Computed values

Compound  Symmetry  Case  Theory  Remark  Result
tetragonal W<sub>2</sub>B  I4/mcm, No. 140  tungsten-site hafnium (HfW), 1 out of 16  HSE  -  density of states within about 0.4 eV of the Fermi level 0.392 states/eV per atom
cubic AgTeF<sub>6</sub>  Fm-3m, No. 225  (001) slab, 8.6-Å-thick slab  HSE  doubtful: it includes the strain energy of another functional's geometry  surface energy 0.09 J/m2
hexagonal Mo<sub>3</sub>Ru<sub>5</sub>  P-6m2, No. 187  -  HSE  -  density of states within about 0.2 eV of the Fermi level 0.704 states/eV per atom
rhombohedral KLiTa<sub>2</sub>O<sub>6</sub>  R3, No. 146  -  r²SCAN  -  electron effective mass 0.89 m_e
tetragonal YHf<sub>4</sub>Co<sub>5</sub>  P4/mmm, No. 123  (101) slab, 9.2-Å-thick slab  HSE12s  doubtful: it includes the strain energy of another functional's geometry  surface energy 2.39 J/m2
osbornite (TiN)  -  titanium-site scandium (ScTi), Sc doping level: 12.5%  r²SCAN  -  density of states within about 0.4 eV of the Fermi level 0.405 states/eV per atom
trigonal VWN<sub>2</sub>  P3m1, No. 156  vanadium-site manganese (Mn<sub>V</sub>) (site 3 of 3), 1 out of 12  GGA-PBEsol  -  substitution energy 2.09 eV
Fe2P-type Pd<sub>2</sub>Ge  -  -  r²SCAN  -  density of states within about 0.4 eV of the Fermi level 0.231 states/eV per atom
tetragonal AuAsO<sub>4</sub>  I-4, No. 82  -  GGA-PBEsol  -  lowest optical phonon at the zone centre (negative if imaginary) 168.1 cm⁻¹; mean electronic relative permittivity 5.078; long-wavelength refractive index (mean over directions) 2.253; birefringence (extraordinary less ordinary index) -0.544
rhombohedral LaTlSeTe  R3m, No. 160  -  PET-MAD-S 1.6 (machine-learned potential)  -  shear modulus (Hill average) 15.81 GPa; Young's modulus (Hill average) 39.85 GPa; elastic constant C11 56.93 GPa; elastic constant C12 18.25 GPa; elastic constant C13 17.13 GPa; elastic constant C33 36.13 GPa
monoclinic LaAuO<sub>3</sub>  P2<sub>1</sub>/m, No. 11  -  BEEF-vdW  -  hole mass (harmonic mean over directions) 1.943 m_e
WC-type ZrSe  P-6m2  neutral O interstitial, 54-atom cell  HSE  -  density of states within about 0.4 eV of the Fermi level 0.105 states/eV per atom
tetragonal Cs<sub>3</sub>Au<sub>2</sub>Br  P4/mmm, No. 123  -  r²SCAN  -  hole mass (harmonic mean over directions) 0.420 m_e
tetragonal Li<sub>2</sub>BaAs<sub>2</sub>  I4/mmm, No. 139  (100) slab, 9.0-Å-thick slab  r²SCAN  -  electron affinity 2.36 eV
hexagonal NaICl<sub>2</sub>  P6<sub>3</sub>/mmc, No. 194  (10-10) slab, 15.2-Å-thick slab  HSE  -  mean distance to the nearest neighbour 2.620 Å; distance between the film's outermost nuclei 14.01 Å; shortest distance between two atoms 2.553 Å
tetragonal Ge<sub>3</sub>N<sub>4</sub>  I4<sub>1</sub>/amd, No. 141  germanium-site zinc (ZnGe) (4-fold site), 1 out of 12  DD-r2SCANH  doubtful: the moment doesn't fit the electron count, so bands are partly filled on this k-mesh  computed widest gap near the Fermi level 2.426 eV; computed gap between filled and empty levels 0.000 eV; net spin moment of the cell 1.501 μB; largest spin moment on one atom 0.219 μB